Simulation summary

Au<sub>4</sub>CuMg<sub>2</sub>La in R-3m, rhombohedral
functional: r2SCAN
average Bader volume per La atom: 22.6 Å^3
average Bader volume per Mg atom: 6.0 Å^3
average Bader volume per Cu atom: 12.5 Å^3
average Bader volume per Au atom: 27.8 Å^3